First-principles data

initially clean GaAs(110) with 6.7 adsorbed HBr molecules per nm², 1.35 nm² cell
functional: r2SCAN+rVV10
remark: a rebuilt layer, which a real surface needn't reach; from a provisional projection
mean Br-Ga ICOHP (added Br bonded to 1 Ga): -6.11 eV
mean Br-Ga bond order ICOBI (added Br bonded to 1 Ga): 0.91